Crystal  Symmetry  Case  Method  Electron mobility along the field by Monte Carlo at 600 K [cm²/(V s)]
ordered In₀.₅Ga₀.₅P  P4̄m2, no. 115  bands: hse06, direction: fastest, kelvin: 600, field: 100, length: 50  ensemble Monte Carlo (on r2SCAN's valleys corrected by HSE06)  1100
ZnYPO  P4/nmm, no. 129  bands: hse06, direction: fastest, kelvin: 600, field: 100, length: 50  ensemble Monte Carlo (on r2SCAN's valleys corrected by HSE06)  42